Calculated properties

compound, symmetry, theory, remark, result
barium indium silicide (BaInSi), P63/mmc, r²SCAN, -, R(450 nm) 43 %; R(550 nm) 42 %; R(633 nm) 43 %; R(650 nm) 42 %
lanthanum nickel rhodium germanide (LaNiRhGe2), P4/nmm, r²SCAN, -, average volume per atom 17.7 Å³ per atom
strontium iridium oxide (Sr7Ir4O19), P-1, r²SCAN, -, electron m* at 19° relative to [1−10] 22 m₀; electron m* at 12° relative to [111] 26 m₀; electron m* at 11° relative to [11−1] 35 m₀
strontium palladium antimonide (Sr2Pd12Sb7), P-3, r²SCAN, -, E_form -0.62 eV per atom
Pd-In-Al compound Pd8InAl2, C2/m, r²SCAN, -, DOS at the Fermi level 0.35 per eV per atom
sodium lutetium molybdenum oxide (Na5LuMo4O16), I41/a, r²SCAN, -, electron effective mass in the ab plane 3.5 m₀; effective mass of electrons along the crystallographic c axis 7.1 m₀
cobalt silicide (Co4Si5), P21/m, r²SCAN, -, average interband ε₂ between 800 and 2500 nm 12
Sc-Ru-Pd-Al compound ScRuPdAl, F-43m, r²SCAN, -, "optical dielectric constant (real part, 633 nm) 0.38; absorptive part ε2 of the complex permittivity for 633 nm light 14"
Ni-Au-Ga compound NiAu2Ga2, P21/m, r²SCAN, "metallic, and in good metals electrons carry most of the heat", K/G 3.70; longitudinal sound velocity 3.75 km/s; shear sound velocity 1.67 km/s; mean sound speed 1.88 km/s; Debye characteristic temperature 223 K; κ_min 0.62 W/m·K
hafnium niobium telluride (HfNb2Te2), I4/mmm, r2SCAN+rVV10, "metallic, and in good metals electrons carry most of the heat", K/G 1.68; longitudinal sound velocity 3.59 km/s; shear sound velocity 2.07 km/s; mean sound speed 2.30 km/s; Debye characteristic temperature 241 K; κ_min 0.53 W/m·K
La-Ru-Rh compound La8RuRh3, C222, r²SCAN, -, shear modulus G 13.8 GPa; E 36.0 GPa; Poisson's coefficient ν 0.31; mass per unit volume 6.36 g/cm^3; bulk modulus −V(∂P/∂V) 30.6 GPa; universal anisotropy index (5G_V/GR + KV/KR − 6) 0.13
erbium lutetium silver oxide (ErLuAg2O4), P-3m1, r2SCAN shifted to the HSE06 gap, 4f levels left out, direct optical absorption onset E_onset at 1 μm⁻¹ 4.76 eV; calculated energy difference ΔE (absorption onset minus band gap) 1.15 eV; direct optical absorption onset E_onset at 10 μm⁻¹ 4.83 eV; direct contribution to the absorption coefficient at 589 nm 0.00 per μm; theoretical maximum power conversion efficiency of a 0.5 μm thick solar cell from direct absorption 0.0 %
manganese rhodium germanide (MnRh3Ge2), P63/mmc, r²SCAN, -, average Bader charge of Mn 0.96 e; average Bader charge of Rh -0.56 e; average Bader charge of Ge 0.36 e
BaBi, C2/m, r2SCAN+rVV10, -, average Bader charge of Ba 1.23 e; average Bader charge of Bi -1.23 e
Y2NiSe, Cmcm, r²SCAN, -, principal EFG component Vzz at the Ni site 2.70 ×10²¹ V/m²; EFG asymmetry (Ni) 0.63; Ni quadrupolar coupling constant CQ (absolute value) 10.6 MHz; highest ν_NQR(Ni) 5.64 MHz; principal EFG component Vzz at the Se site 1.55 ×10²¹ V/m²; EFG asymmetry (Se) 0.24
Zr-Rh-Cu compound ZrRhCu, Cmcm, r²SCAN, -, E_form -0.58 eV per atom